Compound  System  Functional  Remark  BE(C 1s) relative to the Fermi edge with single-line experimental calibration [eV]
bare (0001)-oriented ruthenium surface  C atom (bonded to H, C and S, and to Ru of the surface; one of 2 alike) of intact adsorbed thiophene, coverage 0.99 per nm²  RPBE ΔSCF on r2SCAN+rVV10 geometries  its lab check passed, but had no case like this; at best metastable, as a reacted form is lower  284.47